Q: What does r2SCAN give for Ni_i migration in yttrium sesquioxide (space group No. 206) (bixbyite, charge state 0)?
A: The migration energy (Em) for three-dimensional transport is 1.58 eV.

Task: estimate the r2SCAN result for Si migration by the interstitial mechanism in GaP (zinc-blende, charge +2).
Answer: migration energy barrier for 3D percolation 0.99 eV

Task: estimate the r2SCAN result for P migration by the interstitial mechanism in GeO2 (rutile, charge +5) (remark: r2SCAN's barrier changed by +0.40 eV from the smaller supercell to the larger, so it may not be converged in the cell's size; this method missed its lab check).
Answer: migration energy Em parallel to [0 0 1] 1.69 eV

Task: estimate the r2SCAN result for diffusion of the Ge_B-V_B complex in boron monoarsenide (space group No. 216) (zinc-blende, charge state -2).
Answer: migration energy (Em) for three-dimensional transport 3.82 eV and energy at the top of the highest solute-atom jump 1.89 eV